DFT results

Task: estimate the r²SCAN+SOC result for a neutral V-on-Mo antisite (site 2 of 3) in TaVMo6 (P4/mmm) (32-atom cell, from the pure elements).
Answer: formation enthalpy -0.11 eV

Task: estimate the hybrid DFT (HSE06) result for a neutral Nb-on-Hf antisite defect (NbHf) (site 1 of 3) in Hf₃NbC₂Si₂ (P3m1, No. 156) (32-atom simulation cell, with respect to the elemental phases) (remark: doubtful: it includes the strain energy of another functional's geometry).
Answer: formation enthalpy 0.29 eV